Compound & Symmetry & System & Method & Closest antimony–selenium distance, charge state 0 [angstrom] & off-centre displacement of the Sb atom at charge 0 [angstrom] & Closest antimony–zinc distance, charge state -1 [angstrom] & off-centre displacement of the Sb atom at charge -1 [angstrom] \\
\hline
ordered Mg0.25Zn0.75Se & #215 & Sb substitutional on Zn (Sb(Zn)), ordered phase of the alloy & DD-RSH-CAM & 2.72 & 0.77 & 2.70 & 0.80 \\